Calculated properties

crystal; case; method; remark; result
bare (110) face of tantalum; bis(ethylcyclopentadienyl)ruthenium adsorbed, 1.23 nm² cell; transition-state theory on r²SCAN+rVV10; the adsorbed molecule has a nearly broken bond; "activation energy for molecular desorption from the Arrhenius equation at 250 °C 4.82 eV; log10 of the pre-exponential for desorption of the adsorbed molecule without reaction, in s⁻¹, at 250 °C 18.8; log10 of the molecular desorption rate constant in s⁻¹ at 150 °C -38.7; log10 of the molecular desorption rate constant in s⁻¹ at 250 °C -27.7; log10 of the molecular desorption rate constant in s⁻¹ at 350 °C -20.2; log10 of the molecular desorption rate constant in s⁻¹ at 450 °C -14.9"
OH-terminated wurtzite ZnO(0001) with a bridging hydroxyl density of 5.6 nm⁻²; "reaction [C6H6N]* + MoCl5 → Cl* + [C6H6N]MoCl4 at a full inhibitor layer of aniline (bound by aniline + OH* → C6H6N* + H2O; 4.9 per nm²), less one molecule per cell,, 1.44 nm² cell, gas at 10 Pa"; transition-state theory on r²SCAN+rVV10; "not checked against measurements; from a constrained structure, not a true saddle; the polar slab has an unscreened field; the reference layer relaxed to a lower form; with estimated vibrations"; log10 of the reactive sticking coefficient at 400 °C -7.2
amorphous SiO2 with 4.1×10¹⁴ OH/cm²; reaction O-H* + Mn(EtCp)2 → O-Mn(EtCp)* + EtCpH (Mn(EtCp)2 = bis(ethylcyclopentadienyl)manganese), 1.45 nm² cell; r²SCAN+rVV10; "one patch of a glass that a learned potential made; the slab has a lower form"; "H–C separation at the saddle point for the bond that forms 1.42 Å; Mn–O separation at the saddle point for the bond that forms 2.12 Å; O–H separation at the saddle point for the bond that breaks 1.22 Å; smallest of the 5 scissile manganese–carbon bond distances at the transition state 2.27 Å; longest manganese–carbon distance in the transition state among the 5 such bonds broken in the reaction 3.14 Å; lower limit on the imaginary-mode wavenumber at the TS 1010 1/cm"
bare (111) face of copper; "(ethylcyclopentadienyl)(pyrrolyl)ruthenium adsorbed on a full inhibitor layer of butanethiol (bound by BuSH → C4H9S* + ½ H2; 6.1 per nm²), 1.48 nm² cell, gas at 10 Pa"; transition-state theory on r²SCAN+rVV10; "not checked against measurements; with estimated vibrations"; log10(θ) at adsorption-desorption equilibrium for the intact molecule, 250 °C, reactions ignored -11.1
O-precovered W(110) (θ = 0.5 ML, threefold hollows, 2×1 structure); "reaction MoO2Cl2 → MoO2Cl* + Cl* at a full inhibitor layer of (dimethylamino)trimethylsilane (bound by SiMe3(NMe2) → SiC3H9* + C2H6N*; 1.2 per nm²), 1.70 nm² cell, gas at 10 Pa"; transition-state theory on optB88-vdW//r²SCAN+rVV10; "not checked against measurements; an unconfirmed saddle; with estimated vibrations"; "activation energy of the reaction from the adsorbed state, from the local Arrhenius slope at 400 °C 0.23 eV; log10 of the rate constant from the adsorbed state in s⁻¹ at 400 °C 11.5; log kb (base 10, backward reaction, s⁻¹) at 400 °C 10.4; log10(r_fwd / s⁻¹) per site at 400 °C, reverse reaction neglected 4.2"
hydroxylated monoclinic HfO2(-111), with 2.3 terminal OH and 2.3 bridging OH per nm²; "bis(ethylcyclopentadienyl)ruthenium adsorbed on a full inhibitor layer of aniline (bound by aniline + OH* → C6H6N* + H2O; 4.6 per nm²), less one molecule per cell,, 1.31 nm² cell"; transition-state theory on optB88-vdW//r²SCAN+rVV10; "not checked against measurements; with estimated vibrations"; "activation energy for molecular desorption from the Arrhenius equation at 250 °C 0.91 eV; log10 of the molecular desorption rate constant in s⁻¹ at 150 °C 7.3; log10 of the molecular desorption rate constant in s⁻¹ at 250 °C 9.4; log10 of the molecular desorption rate constant in s⁻¹ at 350 °C 10.8"
amorphous InGaZnO4 with 6.9 OH per nm²; reaction Hf(NEtMe)4 → Hf(NEtMe)3* + NEtMe* (Hf(NEtMe)4 = tetrakis(ethylmethylamido)hafnium), 2.33 nm² cell; HSE06-D3(BJ)//r²SCAN+rVV10; "r2SCAN+rVV10 missed its lab check on barriers; a higher saddle may lie on the way; a lower path may exist; one patch of a glass that a learned potential made; the slab has a lower form"; apparent activation energy relative to the separated reactants -1.48 eV
bare Cu(111) vs. the (0001) face of β-Si3N4 with 6.0 OH and 6.0 NH per nm²; initial uptake of bis(cyclopentadienyl)dimethylhafnium with no inhibitor, precursor at 10 Pa; transition-state theory on r²SCAN+rVV10 (no better than guessing on published processes); "this method missed its lab check on sticking probabilities; first steps on ideal surfaces, not a film's selectivity; the limits are for a further step that takes 1 s or no time; the slab has a lower form; this approach missed its lab check on selectivity; uptake on Cu(111) may be too high"; "lower limit of log10(uptake rate on Cu(111) / uptake rate on hydroxylated Si3N4) at 150 °C -3.2; lower limit of log10(uptake rate on Cu(111) / uptake rate on hydroxylated Si3N4) at 250 °C -2.4; lower limit of log10(uptake rate on Cu(111) / uptake rate on hydroxylated Si3N4) at 350 °C -1.8; upper-bound log₁₀ uptake-rate ratio, Cu(111)/hydroxylated Si3N4, at 150 °C 0.7; upper-bound log₁₀ uptake-rate ratio, Cu(111)/hydroxylated Si3N4, at 250 °C 0.6; upper-bound log₁₀ uptake-rate ratio, Cu(111)/hydroxylated Si3N4, at 350 °C 0.5"